{"formula": "Sn2GeSiO8", "sg": "I-4", "xc": "r²SCAN", "mean electron mass [m_e]": 0.24}